Calculated properties

## Zr4Ag3 (space group I4/mmm), (100) slab, 8.4 Å slab
DFT-LDA results
work function φ: 3.2 eV

## Fe4Ni5 (space group I4/mmm), (100) slab, 15.0 Å slab
DFT (r2SCAN) results
remark: doubtful
spin polarisation near the Fermi level: -58.20 %